one N2 molecule on free-standing monolayer h-BN with a ten-atom hole (two fused rings) whose 8 rim atoms each carry one H, the relaxed defect's two sides differ, and one is called the upper, in its physisorption well on the upper side | HSE06-D3(BJ) on r2SCAN+rVV10 geometries | calculated gap between the filled and empty levels at Γ (in a periodic sheet of 94 atoms) 5.34 eV